Computed values

PBEsol predicts that BN: monolayer hexagonal BN with 3 C added and 1 N removed, structure c4e534 has an energy relative to the starting structure of -0.34 eV.

r2SCAN predicts that Si with 1 B and 1 Sb added and 4 host atom(s) removed (configuration 273041) has an energy relative to the starting structure of -2.10 eV.